DFT results

Q: What does HSE06@PBE give for a free-standing 2D crystal of indium(II) telluride (InTe) (R3m) (number of layers: 3) (remark: doubtful)?
A: The CBM depth below vacuum is 3.94 eV.

Task: estimate the LAK result for substitutional indium on the aluminum site (site 1 of 3) in ordered Ga0.5Al0.5N (Cm) (substituted fraction x = 1/9) (remark: doubtful: it includes the strain energy of another functional's geometry).
Answer: substitution energy 3.42 eV

Task: estimate the vdW-DF2 result for Cs substituting for Ba (site 1 of 2) in Ba2SrTi3O9 (Amm2) (1 in 4) (remark: doubtful).
Answer: cell spin magnetic moment 0.000 μB and largest on-site spin moment 0.000 μB

Q: What does PET-OMAD-S (machine-learned potential) give for TaNbVN3 (P3m1)?
A: The G_VRH is 206.7 GPa, the E_VRH is 507.2 GPa, the C11 is 558.4 GPa, the C12 is 169.0 GPa, the C13 is 153.1 GPa and the C33 is 733.8 GPa.

Q: What does GGA-PBEsol give for substitutional cadmium on the gallium site in A15 Nb3Ga (Pm-3n) (12.5% Cd substitution)?
A: The lattice parameter along the a axis is 5.133 Å, the mean distance between the dopant and its 12 nearest neighbours is 2.935 Å and the relative change in mean atomic volume is 0.889 %.

Task: estimate the HSE06 result for a free-standing 2D crystal of BiSbSeTe2 (remark: doubtful).
Answer: CBM depth below vacuum 4.26 eV

Task: estimate the r²SCAN result for SiGeO4 (P21).
Answer: closest atom–atom distance 1.601 Å

Task: estimate the PBE0@PBE result for a (010) slab of ordered Ga0.25Al0.75As0.75Sb0.25 (Cm) (4.1 Å thick film).
Answer: valence band maximum below the vacuum level 6.12 eV